DFT results

We ran PBEsol (partly with r²SCAN force constants) + T-matrix and Boltzmann transport on Al on C's site in 4H-SiC (P63mc) (4H polytype, hexagonal (h) C site, charge +1, 2 unpaired electrons, no free-carrier scattering, averaged over directions) (remark: the same calculation in r2SCAN missed its lab check on dopants that give free carriers; the defect's scattering is probably a little low; leaves out scattering by the defect's spin or reorientation; from a small supercell, whose images affect the defect strongly; sensitive to a small gap between the defect's levels) and found that its defect density required to reduce the lattice thermal conductivity by 10% at 300 K is 1.3e+18 per cm³ and its defect density required to reduce the lattice thermal conductivity by 50% at 300 K is 3e+19 per cm³.